r²SCAN run on Zn5N3 [C2/m] finished: volumetric mass density = 5.92 g/cm^3, decomposition energy ΔE_d (compound minus competing phases) = 32 meV atom⁻¹, cohesion energy = 2.71 eV per atom, density of states at the Fermi level = 0.08 per eV per atom
r²SCAN+rVV10 run on Cd6TeSe5 [P3m1, No. 156] finished: G = 14 GPa, modulus of elasticity in tension = 39 GPa
r²SCAN run on TiNb4S8 [R3m, No. 160] finished: volumetric mass density = 4.79 g/cm^3, decomposition energy ΔE_d (compound minus competing phases) = -18 meV atom⁻¹, cohesion energy = 5.58 eV per atom, density of states at the Fermi level = 0.08 per eV per atom
r²SCAN run on Hf7Si [C2/m, No. 12] finished: volumetric mass density = 12.64 g/cm^3, decomposition energy ΔE_d (compound minus competing phases) = 51 meV atom⁻¹, cohesion energy = 6.39 eV per atom, density of states at the Fermi level = 0.58 per eV per atom
r²SCAN+rVV10 run on Bi2IrO6 [Pbca, No. 61] finished: E_form = -1.1 eV per atom
r²SCAN+DMFT at 300 K, paramagnetic run on Cr2O5 [Pmmn, No. 59], double counting: following, bands: r2scan, kelvin: 300 finished: largest persistent on-site moment along one axis in the paramagnetic DMFT solution = 0.04 Bohr magnetons, largest DMFT instantaneous local moment m_inst along the spin quantisation axis = 1.69 Bohr magnetons
r²SCAN+rVV10 run on Nb3MnP4 [P-6m2, No. 187] finished: volumetric mass density = 6.09 g/cm^3, cohesion energy = 5.68 eV per atom, density of states at the Fermi level = 0.193 per eV per atom
r²SCAN+rVV10 run on Ag2CdGeTe4 [P-42m, No. 111] finished: bulk elastic modulus = 46 GPa
r²SCAN run on Ba(O2)3(100) [C2/c, No. 15] finished: surface energy γ = 0.2 J/m^2
r²SCAN+U run on Mg7NiMn6O14 [R-3, No. 148] finished: bulk elastic modulus = 166 GPa
r²SCAN+U+rVV10 run on Bi2FeO5 [P-1, No. 2] finished: E_form = -1.4 eV per atom
r²SCAN+rVV10 run on Sc2SiSe5 [C2/m, No. 12] finished: E_form = -1.4 eV per atom
r²SCAN run on Ca4P2Te [I-42d, No. 122] finished: total magnetic moment per atom = 0.0 Bohr magnetons per atom
r²SCAN+rVV10 run on Bi2Sn2O5 [P-4m2] finished: E_form = -1.3 eV per atom
GGA-PBEsol run on Cs5Ca10Br2Cl2F21 [C2, No. 5] finished: total magnetic moment per atom = 0.0 Bohr magnetons per atom
r²SCAN run on K6OSe2(111) [Cmce, No. 64] finished: surface energy γ = 0.3 J/m^2
r²SCAN+U+rVV10 run on Cs3MoF8 [I-42m, No. 121] finished: volumetric mass density = 4.82 g/cm^3, decomposition energy ΔE_d (compound minus competing phases) = -22 meV atom⁻¹
PBEsol+DMFT at 600 K with a fixed double counting run on BaNi2Pd3 [P6/mmm, No. 191], double counting: fixed, kelvin: 600 finished: magnetic-ion character at the poorer band edge in DMFT, set to 0 if gapless or if a wide band determines the gap = 0.00 %
HSE run on CsSb2Cl7 [Pnma, No. 62] finished: calculated smallest direct band-gap energy E_g,dir = 4.39 eV, calculated band gap in the presence of spin-orbit coupling = 4.29 eV
r²SCAN run on LiLa3HfTiO9 [Pc, No. 7] finished: G = 66 GPa, modulus of elasticity in tension = 167 GPa
r²SCAN run on Fe6Pd [C2/m, No. 12] finished: total magnetic moment per atom = 2.5 Bohr magnetons per atom
r²SCAN run on NbVO5 [Pnma, No. 62] finished: G = 28 GPa, modulus of elasticity in tension = 69 GPa
r²SCAN run on AlMo3N5 [C2/m, No. 12] finished: E_form = -0.8 eV per atom
r²SCAN run on InSi [P-3m1, No. 164] finished: average volume per atom = 23 Å^3/atom